## amorphous sp²-bonded BN, reaction B-N + H2S → B-SH + H-N of one molecule with one B-N bond, at one 1.51 Å bond picked as typical, with the attacked B bonded to 3 N, and the leaving N to 3 B at angles of 102° and 125° to the bond, before the molecule comes
r2SCAN+rVV10 results
remark: the glass is a bond-switching model
QTAIM charge of the attacked B center: 2.27 e
net Bader charge on the departing N: -2.25 e

## SiBCN (amorphous, 8 at% H, model formula Si28B24N54C8H10), reaction B-C + HBr → B-Br + H-C of one molecule with one B-C bond, at one 1.57 Å bond picked as typical, with the attacked B bonded to 2 N and 1 C, and the leaving C to 2 B and 2 Si at angles of 108°, 113° and 114° to the bond, with the molecule beside it, before it reacts
r2SCAN+rVV10 results
remark: the glass is a bond-switching model
QTAIM charge of the attacked B center: 2.07 e
net Bader charge on the departing C: -2.71 e
Bader charge of the bromine from the molecule: -0.12 e
net Bader charge on the transferring H: 0.15 e